DFT results

Calculations on CFN (Imm2, orthorhombic) with r2SCAN+D3(BJ) (remark: doubtful) yield a directionally averaged hole effective mass (harmonic mean) of 4.133 m_0.